DFT results

When BeHgZn2S4 (R3m, no. 160) is calculated with DFT (PBEsol), the ΔEf is -0.67 eV/atom.
We ran DFT (PBEsol) on Ga2Al2NSb3 (Cm, no. 8) and found that its ΔEf is -0.04 eV/atom.
We ran DFT (PBEsol) on TiAuAl2 (P4/mmm, no. 123) and found that its ΔEf is -0.55 eV/atom.
When CoSnSi (P21/m, no. 11) is calculated with hybrid DFT (HSE06) (remark: doubtful: it includes the strain energy of another functional's geometry), the ΔEf is 0.02 eV/atom.
When Ga4NP3 (Amm2, no. 38) is calculated with SCAN+rVV10 (remark: doubtful: it includes the strain energy of another functional's geometry), the ΔEf is -0.32 eV/atom.
We ran mBEEF on Al2RuGa3 (R-3m, no. 166) (remark: doubtful: it includes the strain energy of another functional's geometry) and found that its ΔEf is -0.14 eV/atom.
We ran PET-OMAD-S (machine-learned potential) on Ir6Cu3MgZn2 (Cmm2, no. 35) and found that its ΔEf is -0.06 eV/atom.
When Sc2BiSe (R-3m, no. 166) is calculated with PET-MAD-S 1.6 (machine-learned potential), the ΔEf is -1.31 eV/atom.
When SrZnO2 (P4/mmm, no. 123) is calculated with MS-PBEl, the ΔEf is -1.86 eV/atom.
We ran DFT (PBEsol) on FrNiH (Cmcm) and found that its ΔEf is 0.11 eV/atom.
When ordered Sr0.5Ca0.5NbNO2 (I4mm, no. 107) is calculated with DFT (PBEsol), the ΔEf is -2.32 eV/atom.
When Mg2ZnS2Te (Cmc21, no. 36) is calculated with DFT (r2SCAN), the ΔEf is -1.24 eV/atom.
We ran DFT (PBEsol) on AgSb3 (P4/mmm, no. 123) and found that its ΔEf is 0.18 eV/atom.
When ordered Hf0.5Zr0.5PtS3Se (Cm, no. 8) is calculated with BEEF-vdW, the ΔEf is -0.99 eV/atom.
When Y4Ga3Si (Cm, no. 8) is calculated with PET-OMat-S (machine-learned potential), the ΔEf is -0.73 eV/atom.
We ran PET-OMAD-S+D3(BJ) (machine-learned potential) on Cd2Zn4Se4STe (P1, no. 1) and found that its ΔEf is -0.55 eV/atom.
When GaB2N2P (I-4m2, no. 119) is calculated with TM, the ΔEf is -0.31 eV/atom.
We ran optB86b-vdW on MoPt2 (I4/mmm) and found that its ΔEf is -0.23 eV/atom.
When ZnCdOS (Cc, no. 9) is calculated with MACE-MPA-0+D3(BJ) (machine-learned potential), the ΔEf is -1.04 eV/atom.
When Mg2Zn4Se5Te (P3, no. 143) is calculated with r2SCAN+SOC, the ΔEf is -0.98 eV/atom.
When KNaLiSb (R3m) is calculated with DFT (PBEsol), the ΔEf is -0.45 eV/atom.
We ran PET-OMat-S (machine-learned potential) on Cr2Ru3Ir3 (Fmmm, no. 69) and found that its ΔEf is -0.08 eV/atom.
When RhSn2 (I4/mcm, no. 140) is calculated with PET-OMat-S (machine-learned potential), the ΔEf is -0.41 eV/atom.
When VGe2 (I4/mmm, no. 139) is calculated with PET-OMAD-S (machine-learned potential), the ΔEf is -0.21 eV/atom.